When a neutral gold vacancy in K3AuSn4 [No. 59] (32-atom cell) is calculated with PBEsol (remark: doubtful), the total spin magnetic moment of the cell is 0.132 μ_B and the largest atomic spin magnetic moment is 0.022 μ_B.
When a platinum atom occupying a lead lattice site in rock-salt PbSe [No. 225] (1 in 16) is calculated with RS-DDH (remark: doubtful), the total spin magnetic moment of the cell is 2 μ_B and the largest atomic spin magnetic moment is 0.855 μ_B.